DFT results

Q: What does PBEsol against the same structure give for magnesium hydroxide (space group Fdd2) (compare: structure)?
A: The PBEsol energy relative to the lower-energy structure in its trial report is 28 meV per atom.

Task: estimate the r²SCAN+rVV10 result for TlAu2SeBr (space group P21/m).
Answer: net magnetic moment μ 0.00 μB/atom

Q: What does r²SCAN+D4 give for BiSbSeTe₂ (space group R3̄m)?
A: The ρ_calc is 6.88 g cm⁻³ and the decomposition energy (negative if stable) is 27 meV per atom.

Q: What does r²SCAN+rVV10 give for TcOCl₂·2H₂O (space group I222) (remark: the magnetic order is undecided)?
A: The net magnetic moment μ is 0.02 μB/atom.

Q: What does vdW-DF-cx give for PtRb₂Se₂ (space group Immm)?
A: The net magnetic moment μ is 0.00 μB/atom.

Task: estimate the r2SCAN result for Co₂ScSe₄Tl (space group P3̄m1).
Answer: net moment per magnetic atom from an unconstrained noncollinear calculation 0.00 μB

Q: What does r2SCAN give for BeN₂U (space group P4/mmm)?
A: The maximum magnetic moment on an individual atom is 0.82 μB, the saturation magnetization is 0.00 T, the magnitude of the spin polarization at the Fermi level is 0.0 % and the magnetic energy difference ΔE = E_other − E_FM (lowest-energy other order) is -11.4 meV per magnetic atom.

Q: What does r²SCAN+rVV10 give for CuEuFTe (space group P4/nmm) (remark: the magnetic order is undecided)?
A: The maximum magnetic moment on an individual atom is 6.74 μB, the saturation magnetization is 1.03 T and the magnetic energy difference ΔE = E_other − E_FM (lowest-energy other order) is 0.0 meV per magnetic atom.